r²SCAN shifted to the HSE06 gap predicts that orthorhombic CsVO6S (Pbcm) has a refractive index for 589 nm light polarised parallel to the a-axis of 1.80, a refractive index nb at 589 nm of 1.79 and a c-axis refractive index at 589 nm of 1.95.

r²SCAN gives tetragonal InIr5Ti4 (P4/mmm) a Fermi-level density of states g(EF) in the presence of SOC of 1.01 per eV per atom.

r²SCAN gives NiPtGa4 (P4/mmm) an interband imaginary permittivity ε″ at 3 eV of 15 and an interband imaginary permittivity ε″ at 5 eV of 5.4.

r²SCAN+rVV10 gives monoclinic PuNa2SbTe4 (P2/m) an electron DOS effective mass of 9.5 mₑ, a Nc at room temperature of 7.3e+20 per cm³, a gap to the next-higher conduction band in the same spin channel of 0.11 eV, a mh of 0.54 mₑ, a valence band DOS mass of 1.9 mₑ and an effective density of states in the valence band at room temperature of 6.4e+19 per cm³.

r²SCAN gives cubic Pd3CrH (Pm-3m) a volume-specific absorption cross-section σ_abs/V of a small sphere in H₂O (400–700 nm) of 19 μm²/μm³ and a volume-specific absorption cross-section σ_abs/V of a small sphere in H₂O (700–1350 nm) of 6.3 μm²/μm³.

r²SCAN+SOC predicts that BaSnV2O8 (C2/m) has a hole-band spin splitting of 0.00 meV, a linear spin-splitting coefficient for holes of 0.00 eV Å, a conduction-band spin splitting Δc of 0.00 meV and a spin-splitting coefficient αCB of 0.00 eV Å.

r²SCAN predicts that hexagonal In9Pd2Ba (P6/mmm) has a volume of 25.6 Å³ per atom.

r²SCAN predicts that hexagonal MoSc6As2 (P-62m) has a Sc 3d partial density of states at the Fermi level per eV per Sc atom of 0.59, a Mo 4d partial density of states at the Fermi level per eV per Mo atom of 0.084, an As 4s partial density of states at the Fermi level per eV per As atom of 0.007 and an As 4p partial density of states at the Fermi level per eV per As atom of 0.065.

r²SCAN predicts that orthorhombic In4ZnCa (Cmcm) has a ρλ product along the least favorable axis of 17.4 ×10⁻¹⁶ Ω m².

HSE predicts that C12H18Au2CuN6 (P21) has a theoretical E_gap of 3.25 eV.

r²SCAN gives hexagonal AlNi3 (P63/mmc) a Re(ε) at 633 nm of -12 and an imaginary permittivity ε″ at 633 nm of 22.

r²SCAN predicts that DyS2 (P4/nmm) has a S–S nearest-neighbor distance of 2.73 Å and a dNN(Dy–S) of 2.83 Å.